DFT results

1. H-terminated Si(100)-(2×1) (one H per dimer atom) vs. a-SiO2 (4.1 OH/nm²), initial uptake of Si2Cl6 after the inhibitor (dimethylamino)trimethylsilane (100 Pa; a layer with a one-molecule gap in each cell wherever it stays), P_prec = 10 Pa: transition-state theory on optB88-vdW//r2SCAN+rVV10 (no better than guessing on published processes) (remark: r2SCAN+rVV10 missed its lab check on sticking probabilities; first steps on ideal surfaces, not a film's selectivity; one patch of a glass that a learned potential made; the limits are for a further step that takes 1 s or no time; the slab has a lower form; this approach missed its lab check on selectivity) lower limit of log10 of the uptake rate on H-terminated Si over that on SiO2 (250 °C) -5.9, upper limit of log10 of the uptake rate on H-terminated Si over that on SiO2 (250 °C) -2.6